DFT results

crystal	symmetry	system	functional	remark	result
Cl_S in freestanding 1L MoS₂ (2H phase, biaxial strain ε = +2%)	-	-	HSE06	such sites, shapes and spins missed their lab check	net spin magnetic moment (q = +1) 0.0 μ_B; shortest Cl–Mo bond length, charge state +1 2.47 Å; Q_B(Cl) at q = +1 -0.51 e; net spin magnetic moment (q = 0) 1 μ_B; shortest Cl–Mo bond length, charge state 0 2.48 Å; Q_B(Cl) at q = 0 -0.55 e
sapphire (Al₂O₃)	-	Al-site C (C_Al), charge +2, spin 1/2, about C1 symmetry, nucleus: O with 4 Al at 1.88 to 2.04 Å, 2.44 Å from the atom with the most spin	r²SCAN on HSE06 geometries	in a test radical the isotropic part was over 25% off the all-electron value	Fermi contact hyperfine coupling a_iso of ¹⁷O -30.2 MHz; b(¹⁷O) in A∥ = a + 2b -30.2 MHz
AlScAg₂	Fm3̄m	crystal structure from r2SCAN	HSE06 + Boltzmann transport with a constant mean free path	the same calculation in r2SCAN missed its lab check	ordinary R_H at 295 K (low-field limit, negative if electron-like) 3.15 ×10⁻¹⁰ m³/C
gaseous Mo(NtBu)Cl2	-	name: (tert-butylimido)dichloromolybdenum	ωB97M-V//ωB97X-D3(BJ)	a ground state's spin is unsure	proportion of Mo 4d character in the extra electron's orbital in the optimised anion structure 73 %; proportion of Mo 5s character in the extra electron's orbital in the optimised anion structure 24 %; √⟨r²⟩ of the excess-electron orbital at the anion's equilibrium structure 1.6 Å
gas-phase reaction LaI3 + H2O → LaI2(OH) + HI	-	-	transition-state theory on ωB97M(2)//PBE0-D3(BJ)	not checked against measurements; the saddle lies below the separated products; the reactants first form a complex; the barrier from the reactants' complex may be much higher	log10 of the rate per molecule in s⁻¹ at a co-reactant partial pressure of 100 Pa and 200 °C 4.0; log10 of the rate per molecule in s⁻¹ at a co-reactant partial pressure of 100 Pa and 300 °C 4.2; log10 of the rate per molecule in s⁻¹ at a co-reactant partial pressure of 100 Pa and 400 °C 4.2
the asymmetric 43.2° grain boundary (5 -8 4)/(-10 -2 1) (Σ35) in fcc Cu	-	-	PBEsol	not checked against measurements	grain boundary energy 1.08 J/m^2
non-crystalline In–Ga–Zn oxide with [In]:[Ga]:[Zn] = 1:3:2	-	Zn atom (bonded to 4 O; to 5 O without the defect; 2.35 Å from the defect) at an O vacancy holding one H (charge +1; as H on metal; the missing O was bonded to 3 Ga and 1 Zn; nearest metals Ga at 1.8 Å, Ga at 2.2 Å, Ga at 2.3 Å, Zn at 2.3 Å and Ga at 2.9 Å)	r2SCAN	such values missed their lab check; a learned potential made the glass	zinc-67 quadrupolar coupling C_Q 20.3 MHz; asymmetry η_Q of the quadrupole coupling tensor 0.71
single Cu atom on freestanding pristine monolayer InSe	-	at the site where it adsorbs	r²SCAN+rVV10	this method missed its lab check	atom–sheet distance, measured from the sheet's mid-plane 2.72 Å
(Al, H) co-doped rutile TiO₂ (1 Ti-site Al and 1 interstitial H in 8 f.u.)	-	(101) film commensurately strained to a MoO₂ substrate, minimum-energy configuration among those examined, P1, ideal rutile crystal axes, single domain, 0 K, all strains held constant	LDA	the same calculation in r2SCAN+rVV10 missed its lab check; for one orientation of the dopants; the cell is polar, so this may be a frozen ferroelectric's response; undoped rutile TiO2 comes out much too soft	relative permittivity normal to the film between −1 and +1 MV/cm 77.0; P_ind normal to the film (E = 1 MV/cm, stiffer sense) 6.68 μC/cm2; stored energy density U (E = 1 MV/cm, out of plane, stiffer polarity) 3.31 J/cm³
gaseous InCl2(OCH2CF3)⁻	-	doublet, anion of: dichloro(2,2,2-trifluoroethoxo)indium	ωB97X-D3(BJ)	-	zero-point vibrational energy 1.319 eV
polar orthorhombic (Pca21) HfO₂ with Ti on 6.25% of the cation sites	-	(001)-oriented film at -1% biaxial strain, single Hf₃₀Ti₂O₆₄ special quasirandom structure, lowest unconstrained polarization-switching path found for 32 formula units	r²SCAN+rVV10	-	volume per cation site at the transition state 32.47 Å³; calculated energy band gap (at the transition state) 3.4 eV
interstitial O₂ molecule in InGaZnO₄ (amorphous, low density, 4.75 g/cm³)	-	void-adjacent site whose q = 0 configuration is triplet O₂ with neither O metal-bound	HSE06	a learned potential made the glass; not checked against measurements, and a related check on crystals missed; one site in one model; includes a lasting rearrangement of the glass	(0/2-) transition level below the conduction band 0.19 eV; (-/2-) double acceptor level below the conduction band -0.26 eV
low-density amorphous form of SiO₂	-	reaction Si-O + HF → Si-F + H-O of one molecule with one Si-O bond, one bond selected for low E_TS, r = 1.61 Å, CN(attacked Si) = 4 O, CN(leaving O) = 2 Si, θ(Si–O–Si) = 125°	PBE0-D3(BJ) on r²SCAN+rVV10 geometries	barely checked against measurements; the glass is a bond-switching model; probably about 0.2 eV too low, to judge by coupled cluster on molecules; the highest of 2 saddles	energy of the activated complex relative to the free gas and the bare glass 0.51 eV; barrier height from the molecule's lowest-energy configuration adjacent to the bond 0.73 eV
CH2CH adsorbed on Ir(111) precovered with 7.8 CH per nm²	-	1.03 nm² cell	rev-vdW-DF2	this method missed its lab check on clean surfaces	E_f (vs. CH₄(g), H₂(g)) 1.71 eV
bare TiN(100)	-	reaction [C2H5O]* + HfCl4 → Cl* + [C2H5O]HfCl3 at a full inhibitor layer of ethanol (bound by EtOH → C2H5O* + ½ H2; 6.7 per nm²), less one molecule per cell,, 1.78 nm² cell, gas at 10 Pa	transition-state theory on r²SCAN+rVV10	not checked against measurements; from a constrained structure, not a true saddle; the constraint may raise the top; the products lie above the transition state; with estimated vibrations	Arrhenius activation energy of the reaction from the adsorbed state at 250 °C 0.21 eV; log10(ν / s⁻¹) of the reaction out of the adsorbed state at 250 °C 12.7; log10 of the first-order rate constant for reaction of the adsorbed species, in s⁻¹, at 250 °C 10.7; log10 of the reaction probability at 250 °C -1.8
amorphous HfO₂ surface with 6.7 OH groups per nm² following the reaction MoOCl₄ → MoOCl₃* + Cl*	-	H2 adsorbed, 1.19 nm² supercell	transition-state theory on r²SCAN+rVV10	not checked against measurements; one patch of a glass that a learned potential made; the precursor's own reaction is doubtful; the reference surface relaxed to a lower form	base-10 logarithm of the Arrhenius A factor for non-dissociative desorption in s⁻¹ at 250 °C 11.3; log10 of the molecular desorption rate constant in s⁻¹ at 150 °C 12.0; log10 of the molecular desorption rate constant in s⁻¹ at 250 °C 11.9; log10 of the molecular desorption rate constant in s⁻¹ at 350 °C 11.8; log10 of the molecular desorption rate constant in s⁻¹ at 450 °C 11.7
ScAl₃	Pm3̄m	Ta diffusion via vacancies, at an Al lattice site with a paired Al vacancy, rich limits bounded by the pure elements or by spontaneously forming vacancies, no competing compounds included	optB86b-vdW on r²SCAN geometries	the same calculation in r2SCAN missed its lab check; sensitive to the numerical settings; diffusion in real samples may be far faster	activation energy for diffusion including vacancy formation in the aluminum-rich limit 2.79 eV; activation energy for diffusion including vacancy formation in the scandium-rich limit 2.15 eV
the gas-phase dissociation GeMe3(NCO) → GeMe2(NCO) + CH3	-	-	PBE0-D3(BJ)//ωB97X-D3(BJ)	not checked against measurements	ΔE_diss(0 K) 3.32 eV
amorphous In-Ga-Zn oxide (In:Ga:Zn = 1:2:1)	-	O atom (neighbours Ga at 1.87 Å (which has 4 O), In at 2.11 Å (5 O), In at 2.22 Å (6 O), In at 2.58 Å (4 O); 2.07 Å from the defect) at an O vacancy (charge 0; the missing O was bonded to 3 In and 1 Ga; nearest metals In at 1.3 Å, Ga at 2.0 Å, In at 2.4 Å, In at 2.5 Å and Zn at 3.1 Å)	r²SCAN ΔSCF	not checked against measurements; a learned potential made the glass	O 1s binding energy relative to the average for oxygen in the defect-free film 0.24 eV
Mo	Im3̄m	free-standing (110) slab, 2.9 nm thick,, slab of 13 atomic layers, ordered H adlayer (7.1 atoms/nm²) on the top surface	RPBE on rescaled r²SCAN geometries	not checked against measurements	adsorption energy per H atom relative to ½ H₂ (negative = bound, no ZPE) -0.61 eV
amorphous In-Ga-Zn oxide (In:Ga:Zn = 1:1:2)	-	In atom (bonded to 5 O; 3.18 Å from the defect) at an O vacancy holding one H (charge +1; as H on metal; the missing O was bonded to 2 Ga and 1 Zn; nearest metals Ga at 1.7 Å, Ga at 1.9 Å, Zn at 2.0 Å, In at 3.2 Å and Zn at 3.4 Å)	r2SCAN	not checked against measurements; a learned potential made the glass; without the cell's charged background, about 0.2 eV higher per unit of positive charge; with the core hole its sign may differ	In 1s binding energy shift without final-state effects, relative to the In average in the defect-free film 0.05 eV; defect-induced initial-state shift in the In 1s binding energy of the same atom 0.00 eV
HfO₂ in the P21/c phase with Ce/(total cations) = 12.5% and the dopants filling adjacent cation sheets one at a time perpendicular to the polar cell's a axis	-	supercell of Hf₂₈Ce₄O₆₄, σ_ij = 0 for all components	HSE06 on r²SCAN+rVV10 geometries	not checked against measurements	energy above the polar orthorhombic phase (Pca2_1) -49.6 meV per formula unit
splitting of surface-bound SiH₂Cl into surface-bound SiHCl and one hydrogen adatom on the molybdenum/silicon-terminated (110) face of tetragonal MoSi₂	-	-	harmonic transition-state theory on r²SCAN+rVV10//rev-vdW-DF2	the same calculation in rev-vdW-DF2 missed its lab check on barriers	log10 of the forward rate constant in s⁻¹ at 200 °C 10.9; log10 of the forward rate constant in s⁻¹ at 300 °C 11.3; log10 of the forward rate constant in s⁻¹ at 400 °C 11.6; common logarithm of the rate constant of the back reaction in s⁻¹ per site, at 300 °C and unit coverages 8.9
reaction Ru(acac)3(g) + 3/2 H2(g) → Ru(s) + 6 C2H4(g) + 3 CO2(g)	-	acac: acetylacetonate	ωB97M-V with measured sublimation enthalpies	this method missed its lab check	change in enthalpy on reaction, ΔH, at 298 K 2.09 eV